Calculated properties

- GaF3(01-12) with one added GaF3 unit, reaction Ga* + 3 F* + 2 HCOOH(g) → GaF(HCOO)2(g) + 2 HF(g) at the added Ga atom (originally bonded to 6 F), 2.01 nm² cell: RPBE//r2SCAN+rVV10 (remark: r2SCAN+rVV10 missed its lab check on which materials etch) overall reaction energy per atom removed 0.73 eV
- gallium phosphide (GaP), (N_P–H_i) defect complex, charge +1, C3v symmetry, local vibrational mode: the highest of 4, mainly a stretch of N-H: r²SCAN harmonic wavenumber 3327 cm-1, harmonic wavenumber (64-site cell, one k-point) 3350 cm-1, harmonic wavenumber (D in place of the defect's H) 2429 cm-1, harmonic wavenumber (¹⁵N in place of ¹⁴N at the defect's N) 3320 cm-1
- hydroxylated wurtzite ZnO(10-10), with 3.0 terminal OH, 3.0 bridging OH and 3.0 H2O per nm², surface O atom (bonded to H and Zn, and to Hf of the adsorbate; accepting an H bond from O; 0.1 Å above the adsorbate-free surface's top heavy atom) beside the adsorbed product of the step O-H* + Hf(NEtMe)4 → O-Hf(NEtMe)3* + HNEtMe, coverage 0.75 per nm²: PBEsol ΔSCF on r2SCAN+rVV10 geometries (remark: its lab check passed, but had no case like this; the product may have lower forms) core-level O 1s binding energy (from the vacuum level of the adsorbate-free surface, calibrated to one measured line) 536.41 eV, core-level O 1s binding-energy shift (relative to the substrate's own line) 1.36 eV
- single Ta adatom on monolayer h-BN under 1.5% of biaxial tension: rev-vdW-DF2 (remark: the same calculation in r2SCAN+rVV10 missed its lab check on barriers; functionals disagree on its spin) hopping diffusion barrier in the easiest direction 0.131 eV
- a-In–Ga–Zn–O with cation ratio In:Ga:Zn = 1:3:6, Ga atom (bonded to 5 O; to 4 O without the defect; 2.57 Å from the defect) at interstitial H (charge -1; as a hydroxyl; nearest metals Zn at 2.3 Å, Zn at 2.5 Å, Ga at 2.6 Å, Ga at 2.6 Å and Zn at 2.7 Å): LAK on r2SCAN geometries (remark: such values missed their lab check; a learned potential made the glass; it may ionize in a larger cell; metals trap two of the electrons, and in HSE06 such forms are almost never as stable as charge +1) quadrupole coupling C_Q of ⁷¹Ga -14.1 MHz
- Al(CH2CHCH2)(C2H5)(ads) → Al(C2H5)(ads) + CH2CHCH2(ads) on Ni2Al3(10-11) with Al termination: rev-vdW-DF2 (remark: this method puts whole depositions too far uphill) reaction energy (each species adsorbed separately) -0.53 eV
- initially bare Ru(10-10), after adsorbing 2.2 N per nm², reaction NH3(g) → N(surface) + 3/2 H2(g), 0.92 nm² cell: RPBE//r2SCAN+rVV10 (remark: r2SCAN+rVV10 missed its lab check; r2SCAN+rVV10's magnetism here may be an artefact) mean reaction energy (from zero up to this coverage) 0.49 eV
- Zr(NMe2)4 adsorbed on bare MgO(100), coverage 0.71 per nm², intact: r2SCAN+rVV10 (remark: not checked against measurements) adsorption energy (negative if bound) -1.94 eV
- gaseous Fe(CO)4(PH3), name: tetracarbonyl(phosphine)iron: binary-encounter-Bethe (BEB) theory on G0W0 levels//ωB97X-D3(BJ) (remark: not checked against measurements) total electron-impact ionization cross section at 50 eV 18.2 Å², total electron-impact ionization cross section at 70 eV 20.1 Å², total electron-impact ionization cross section at 100 eV 20.5 Å², total electron-impact ionization cross section at 200 eV 17.6 Å², total electron-impact ionization cross section at 500 eV 11.1 Å², total electron-impact ionization cross section at 1000 eV 6.91 Å²
- clean Rh(111) surface, C atom (in C2H6N; bonded to 3 H and N; one of 2 alike) of the adsorbed product of the step SiMe3(NMe2) → SiMe3* + NMe2*, coverage 1.01 per nm²: PBEsol ΔSCF on r2SCAN+rVV10 geometries (remark: not checked against measurements; the product may have lower forms) core-level C 1s binding-energy shift (relative to C bonded to 3 H and N in gaseous SiMe3(NMe2), after adding the adsorbate-free surface's work function) -0.88 eV
- clean bixbyite Y2O3(111), reaction Y(OCH3)* + CH3OH(g) → Y(OCH3)2* + H* (on O) at a top Y atom (originally bonded to 5 O), 1.94 nm² cell: ωB97M-V//r2SCAN+rVV10 (remark: not checked against measurements; a state may be metastable) reaction energy of the ligand's uptake -1.79 eV
- HfSiO4 (I41/amd), Ni on Hf's site, charge -2, spin 1, about C2v symmetry, nucleus: Si with 4 O at 1.61 to 1.64 Å, 3.45 Å from the atom with the most spin, mean of 2 alike: HSE06 net spin on the atom (in its Voronoi cell) 0.002 electrons, net s spin on the atom (in its PAW sphere) 0.001 electrons, net p spin on the atom (in its PAW sphere) 0.001 electrons, net d spin on the atom (in its PAW sphere) 0.001 electrons